{"compound": "Zr₃NbN₄", "space_group": "R3̄m", "system": "(112̄0) surface, 4.8 Å thick layer", "method": "optB88-vdW", "electronic DOS in a window of about ±0.2 eV centered on the Fermi energy [states/eV per atom]": 0.673}
{"compound": "MgRuGa", "system": "thin (110)-oriented layer, approximately 14 Å thick, with Sn on the outermost Ga sites", "method": "GGA-PBEsol", "electronic DOS in a window of about ±0.2 eV centered on the Fermi energy [states/eV per atom]": 0.768}
{"compound": "WPt₅Zn₄", "space_group": "P4/mmm", "system": "(101) surface, 5.5 Å thick layer", "method": "GGA-PBEsol", "electronic DOS in a window of about ±0.2 eV centered on the Fermi energy [states/eV per atom]": 0.433}
{"compound": "Sc2MnRh3", "space_group": "Cmmm", "method": "GGA-PBEsol", "electronic DOS in a window of about ±0.2 eV centered on the Fermi energy [states/eV per atom]": 0.345, "spin polarization P close to the Fermi level [%]": 31.19, "G_VRH [GPa]": 67.68, "Young's modulus (Voigt–Reuss–Hill average) [GPa]": 178.7, "maximum local spin moment [μB]": 3.768, "Poisson's ratio νH in the Hill approximation": 0.320}
{"compound": "Pd₂Zn₅", "system": "thin (100)-oriented layer, approximately 13 Å thick, with Hg on the outermost Zn sites", "method": "LDA", "electronic DOS in a window of about ±0.2 eV centered on the Fermi energy [states/eV per atom]": 0.332}
{"compound": "NbV₂W₃Mo₆", "space_group": "Cmmm", "system": "(010) surface, 9.4 Å thick layer", "method": "r²SCAN", "electronic DOS in a window of about ±0.2 eV centered on the Fermi energy [states/eV per atom]": 0.881}
{"compound": "Sr₂TcO₄", "space_group": "I4/mmm", "system": "(001) surface, 19.2 Å thick layer", "method": "LDA", "electronic DOS in a window of about ±0.2 eV centered on the Fermi energy [states/eV per atom]": 0.331}
{"compound": "Rb₂VCl₄Br₂", "space_group": "I4/mmm", "method": "mBEEF", "electronic DOS in a window of about ±0.2 eV centered on the Fermi energy [states/eV per atom]": 0.534, "spin polarization P close to the Fermi level [%]": 100, "maximum local spin moment [μB]": 1.210}
{"compound": "Ba₂PtCuZn₆", "space_group": "R3̄m", "system": "(112̄0) surface, 9.9 Å thick layer", "method": "LDA", "electronic DOS in a window of about ±0.2 eV centered on the Fermi energy [states/eV per atom]": 0.456}
{"compound": "Ti₂AlO₅", "space_group": "Cmcm", "system": "(001) surface, 14.5 Å thick layer", "method": "r²SCAN", "electronic DOS in a window of about ±0.2 eV centered on the Fermi energy [states/eV per atom]": 0.526}
{"compound": "VTlF₂", "space_group": "R3̄m", "method": "r²SCAN", "electronic DOS in a window of about ±0.2 eV centered on the Fermi energy [states/eV per atom]": 0.200, "spin polarization P close to the Fermi level [%]": 3.06, "maximum local spin moment [μB]": 2.439}
{"compound": "NbCu₂", "space_group": "I4/mmm", "system": "(101) surface, 10.5 Å thick layer", "method": "r2SCAN+SOC", "electronic DOS in a window of about ±0.2 eV centered on the Fermi energy [states/eV per atom]": 0.620}
{"compound": "CaPd₃Au₂", "space_group": "R3̄m", "system": "(0001) surface, 14.0 Å thick layer", "method": "r²SCAN", "electronic DOS in a window of about ±0.2 eV centered on the Fermi energy [states/eV per atom]": 0.458}
{"compound": "SrAgCu₂", "space_group": "R3m", "system": "(112̄0) surface, 4.3 Å thick layer", "method": "GGA-PBEsol", "electronic DOS in a window of about ±0.2 eV centered on the Fermi energy [states/eV per atom]": 0.398}
{"compound": "ZrTiMo2C4", "space_group": "C2/m", "system": "(010) surface, 7.7 Å film", "method": "GGA-PBEsol", "electronic DOS in a window of about ±0.2 eV centered on the Fermi energy [states/eV per atom]": 0.551}
{"compound": "MnFeAl₂", "space_group": "Fm3̄m", "system": "(110) surface, 4.1 Å thick layer", "method": "LDA", "electronic DOS in a window of about ±0.2 eV centered on the Fermi energy [states/eV per atom]": 0.707, "spin polarization P close to the Fermi level [%]": -27.19, "maximum local spin moment [μB]": 3.118}